Calculated properties

When HfV2N (space group P4/nmm) is calculated with r2SCAN meta-GGA, the formation energy per atom is -1.0 eV/atom.